Crystal, Case, Theory, Remark, Result
Ga2O3 in the amorphous phase, "O atom (bonded to 3 Ga; 3.50 Å from the defect) at an O vacancy holding one H (charge +1; as H on metal; the missing O was bonded to 4 Ga; nearest metals Ga at 1.8 Å, Ga at 2.1 Å, Ga at 2.2 Å, Ga at 2.3 Å and Ga at 3.4 Å)", HSE06 on r2SCAN geometries, such values missed their lab check; a learned potential made the glass, nuclear quadrupole coupling constant C_Q of ¹⁷O 3.83 MHz
"Sr-doped, O-deficient tetragonal ZrO2 (P42/nmc) with Sr on 3.12% of cation sites and compensating vacancies on 1.56% of O sites", "polar-phase (111) in-plane lattice, ε_∥ = +2%, this phase in its lowest-energy epitaxial orientation, single quasirandom Zr31SrO63 supercell", DFT-LDA, "not checked against measurements; the tetragonal cell is distorted, and is tetragonal only on average", minimum pseudocubic lattice parameter 5.086 Å; intermediate axis length of the pseudocubic unit cell 5.092 Å; longest pseudocubic axis 5.155 Å
gas-phase reaction SeCl(NEtMe) → SeCl + NEtMe, -, ωB97M-V//PBE0-D3(BJ), not checked against measurements, bond dissociation energy at 298 K (as an enthalpy) 224.1 kJ/mol; Gibbs free energy of reaction at 298 K and 1 bar 173 kJ/mol; Gibbs free energy of reaction at 500 K and 1 bar 138 kJ/mol; Gibbs free energy of reaction at 700 K and 1 bar 103 kJ/mol
OH-terminated amorphous Al2O3 (7.2 OH nm⁻²), "Si atom (bonded to 4 Br, and to O of the surface) of intact adsorbed SiBr4, adsorbed at an areal density of 0.90/nm²", HSE06 ΔSCF on r2SCAN+rVV10 geometries, "not checked against measurements; one small patch, and a learned potential made the glass; the surface is metastable, as it has a lower form; at best metastable, as a reacted form is lower", E_B(Si 2p3/2) − E_B(Si 2p3/2 of Si bonded to 4 Br in gas-phase SiBr4) -1.43 eV
gas-phase dissociative electron attachment e⁻ + GeCl3(StBu) → GeCl2(StBu)⁻ + Cl, -, PBE0-D3(BJ)//ωB97X-D3(BJ), not checked against measurements, thermochemical threshold at 0 K 0.53 eV
oxygen ad-atom on a free-standing WSi2N4 sheet one layer thick, -, HSE06 hybrid DFT, "such sites, shapes and spins missed their lab check", "spin magnetic moment per supercell, charge state +1 1 Bohr magnetons; nearest-neighbor distance of the O atom (to Si) in the +1 charge state 1.64 Å; O atom height h relative to the outer atomic plane of the sheet at charge +1 2.16 Å; Bader charge on O (q = +1) -0.89 e; spin magnetic moment per supercell, charge state 0 0.0 Bohr magnetons; nearest-neighbor distance of the O atom (to Si) in the 0 charge state 1.52 Å"
AlN, "oxygen interstitial, charge -1, spin 1/2, about Cs symmetry, nucleus: Al with 4 N at 1.77 to 1.91 Å, 1.77 Å from the atom with the most spin", HSE06 hybrid DFT, "this charge is never the stable one; the sign means little, as η is near 1", ²⁷Al nuclear quadrupole coupling constant (NQCC) 8.58 MHz; quadrupole asymmetry parameter 0.92
CdI2-type HfS2, "molybdenum interstitial, chemical potentials referenced to the elemental phases", rev-vdW-DF2 with HSE06 band edges, a lower state may be missing; not checked against measurements, formation energy ΔE_f with the Fermi level at the center of the bandgap 0.09 eV; favoured charge state with the Fermi energy at the middle of the band gap 2 e
epitaxial Al0.25Ga0.75N on GaN(0001) with no misfit strain relaxation, Ga atom (bonded to 4 N at 1.95 to 1.96 Å; 3.4 Å from the defect's centre; 4.2 Å into the Al0.25Ga0.75N from the interface at the Ga face (0001) of GaN) at interstitial H (charge +1; 5.4 Å into the Al0.25Ga0.75N from the interface at the Ga face (0001) of GaN) in a stack, PBEsol ΔSCF on HSE06 geometries, atoms' shifts narrowly missed their lab check; one small model of the interface; the alloy is an ordered stand-in, "XPS binding-energy shift of Ga 2p from the same atom's defect-free value 0.32 eV; Ga 2p core-level shift in the initial-state approximation, with respect to the same atom in the absence of the defect 0.32 eV; final-state term of ΔE_B(Ga 2p) relative to the same atom in the defect-free model 0.00 eV"
SiHCl3 on Si-terminated C54-TiSi2(111), -, rev-vdW-DF2, "this method missed its lab check on binding energies; an adsorbed state has a lower form, perhaps behind a barrier; a pose with a barely broken bond is lower; some starts fell apart, so it may be short-lived", "ΔG of adsorption at 200 °C and a pressure of 10 Pa, harmonic adsorbate model 0.82 eV; ΔG of adsorption at 300 °C and a pressure of 10 Pa, harmonic adsorbate model 1.05 eV; ΔG of adsorption at 400 °C and a pressure of 10 Pa, harmonic adsorbate model 1.28 eV"
Ru(0001) surface with a 1/4 ML p(2×2) oxygen adlayer in hcp hollow sites, "surface O atom (bonded to 3 Ru, and to Ga of the adsorbate; level with the adsorbate-free surface's top heavy atom) beside intact adsorbed GaMe3, adsorbed at an areal density of 0.99/nm²", r2SCAN ΔSCF on r2SCAN+rVV10 geometries, "its lab check passed, but had no case like this; at best metastable, as a reacted form is lower", "O 1s core-level binding energy (CLBE, Fermi-level reference, aligned to one measured peak) 530.39 eV"
heavily Ta-doped In2O3 (Ia-3) with 3.12% substitution on the In sublattice (9.5×10²⁰ cm⁻³), "neutral dopant in a periodic supercell, site coordinated by 6 O, undoped r2SCAN lattice parameters, site symmetry 2, without SOC", LAK on r2SCAN geometries, "not checked against measurements; another form is close in energy, and other methods may prefer it", doping-induced valence band edge shift (aligned at the host cores) -0.077 eV; spectral weight retained by the valence band edge 89 %; Ta character of the VBM 0.0 %; dopant-induced CB edge shift (host-core reference) -0.009 eV; fraction of spectral weight preserved at the conduction band edge 99 %; Ta share of the CB edge 0.8 %